Simulation summary

| compound | space group | system | method | remark | result |
|---|---|---|---|---|---|
| SiH3SiH2SiH2/CO-covered δ-Ni2Si(100) (b < a < c, Ni-terminated, 5.7 CO/nm²) | - | 1.05 nm² cell | r2SCAN+rVV10//rev-vdW-DF2 | the same calculation in rev-vdW-DF2 missed its lab check on clean surfaces; the layer rearranges into a higher form than its reference, and a lower one may exist; an adsorbate has partly split | E_ads − E_ads(clean surface), positive if weaker 2.48 eV |
| isolated Zn adatom on Al(111) | - | - | r2SCAN+rVV10 | this method missed its lab check on barriers | lowest-barrier direction's hop activation energy 0.063 eV |
| an adlayer of acac on Al-terminated Ni2Al3(10-11) | - | 1.93 nm² cell, acac: acetylacetonate | rev-vdW-DF2 | - | Φ(θ = 3.6 nm⁻²) 2.66 eV; average QTAIM (Bader) charge per adsorbate at 3.6 nm⁻² -2.13 e |
| clean W(100) | - | one impact of a neutral 25 eV He atom, incident along the normal, on a line that passes 1.45 Å from W at the top and 1.70 Å from W at the top, slab at 0 K, at the moment of the greatest force on the projectile | r2SCAN+rVV10 on r2SCAN geometries | not checked against measurements; one trajectory, not a mean | potential energy with respect to the substrate at rest and the projectile at infinite separation 19.29 eV |
| zinc blende GaN with Mg on 4.17% of the cation sites and Ge on 4.17% of the cation sites | - | stress-free, one quasi-random Ga44Mg2Ge2N48 cell | r2SCAN+rVV10 | - | cell volume per cation 22.70 Å3 |
| amorphous indium zinc oxide with an atomic In:Zn ratio of 1:5 | - | O atom (neighbours Zn at 1.94 Å (which has 4 O), Zn at 1.96 Å (4 O), Zn at 1.96 Å (4 O), Zn at 2.03 Å (5 O)), defect-free, quenched sample 5, 1 eV broadening, energy scale calibrated to ZnO's measured peak | r2SCAN with a full core hole | such values missed their lab check; a learned potential made the glass | O K-edge onset energy (σ = 0.25 Mb) 532.26 eV; O K-edge XAS intensity-weighted average energy (IWAE, 528–548 eV) 538.74 eV; energy position of peak 1 of 3 in the O K-edge X-ray absorption near-edge structure 534.6 eV; O K-edge NEXAFS peak energy (2nd peak out of 3) 537.3 eV; position of the 3rd of 3 oxygen K-edge X-ray absorption peaks 543.1 eV |
| 2H-MoS2 (P63/mmc) with Nb on 3.12% of the Mo sites (5.8×10²⁰ cm⁻³) | - | bulk layered crystal, periodic array of neutral dopants, at the undoped r2SCAN+rVV10 lattice, no spin-orbit coupling | LAK on r2SCAN+rVV10 geometries | the same calculation in HSE06 missed its lab check | computed bandgap shift upon doping, measured between the host-like band edges -0.037 eV |
| α-quartz SiO2 (10-10) slab, vicinal silanol coverage 7.6 nm⁻² | - | etch step (*O)3SiF + HF(g) + HF(g) → (*O)2SiF2 + *OH + HF(g) (HF breaking the Si-O back bond, with a second HF as the proton's relay), 1.31 nm² cell | r2SCAN+rVV10 | this method missed its lab check on barriers; a lower path may exist; the reference surface relaxed to a lower form | E_act (adsorbed reactants → TS) 2.14 eV; E_TS (relative to separated reactants) 0.77 eV; ΔE‡_rev (adsorbed products → TS) 1.12 eV |
| bare monoclinic-phase HfO2 (001) substrate | - | surface Hf atom (bonded to 5 O and H; 0.9 Å below the adsorbate-free surface's top heavy atom) beside reacted trisilylamine (split into H8NSi3 (on Hf and O) and H (on Hf)), coverage 0.95 per nm² | PBEsol ΔSCF on r2SCAN+rVV10 geometries | its lab check passed, but had no case like this; the surface is metastable, as it has a lower form; its calibration, in a metal, may not carry over; other products may be lower; less sure for a transition metal in a compound | Hf 4f7/2 core ionization energy (relative to the vacuum level of the surface with no adsorbate, calibrated using one experimental peak) 21.51 eV |
| hydrogen interstitial (H_i) in a-In-Ga-Zn-O with In:Ga:Zn = 10:1:1 | - | mean over sites | r2SCAN meta-GGA | a learned potential made the glass; not checked against measurements; some of its traps are shallow in r2SCAN, and may ionise in a larger cell | formation energy difference ΔE_f (OH adjacent to two trapped electrons − hydride, q = -1) -0.31 eV |
| amorphous In-Ga-Zn oxide (In:Ga:Zn = 3:2:1) | - | Ga atom (bonded to 4 O; to 5 O without the defect; 3.28 Å from the defect) at interstitial H (charge -1; as a hydroxyl; nearest metals Zn at 2.2 Å, Zn at 2.4 Å, Zn at 2.5 Å, In at 3.0 Å and In at 3.1 Å) | HSE06 on r2SCAN geometries | such values missed their lab check; a learned potential made the glass; the structure isn't a minimum in HSE06; it may ionize in a larger cell; metals trap two of the electrons, and in HSE06 such forms are almost never as stable as charge +1 | ⁷¹Ga NMR quadrupolar coupling parameter C_Q 24.3 MHz |
| 0°-aligned H-WTe2 homobilayer with the top layer's anions over the bottom layer's cations (AbA BcB) | - | sites lettered from the bottom, anions in capitals | rev-vdW-DF2 with spin-orbit coupling | not checked against measurements | K-point valence band edge referenced to the upper vacuum level -4.635 eV; VBM weight on layer 1 from the bottom 2 %; VBM weight on layer 2 from the bottom 98 %; CB edge position (0.60 of the way from the zone centre to K) vs. top vacuum level -3.912 eV; contribution of layer 1 from the bottom to the conduction band minimum 63 %; contribution of layer 2 from the bottom to the conduction band minimum 37 % |
| reaction Ta(cyclo[CCHCHCHCH])(CO)4* → Ta(CO)4* + cyclo[CCHCHCHCH]* on N-terminated ε-TaN(10-11) | - | - | RPBE//rev-vdW-DF2 | this method puts whole depositions too far uphill; an adsorbate's ring lies on the surface, and has nearly left its metal | reaction energy for separately adsorbed reactants and products -1.53 eV |
| monoclinic ZrO2 | P2_1/c, no. 14 | Y_Zr–V_O center, charge 0, spin 1/2, on the O site with 3 Zr at a mean 2.09 Å, about C1 symmetry | r2SCAN on HSE06 geometries | - | spin population summed over all O atoms 0.30 electrons; spin population summed over all Y atoms 0.14 electrons; spin population summed over all Zr atoms 0.56 electrons |
| θ-Al2O3 | - | Mg_Al–N_O center, in its lowest form at each charge | HSE06 hybrid DFT | the pair may not be bound; the supercell may bias an open shell's anisotropy; a charge isn't stable at this strain; not checked against measurements | thermodynamic transition level ε(0/-1) relative to the valence band maximum under -2% biaxial strain in the (001) plane 1.603 eV |
| Zn4SeS3 | P-43m | Fe on Zn's site, an ordered alloy | HSE06 hybrid DFT | this method missed its lab check | highest thermodynamically stable charge state 1 e; q_min (lowest stable charge state) 0.00 e |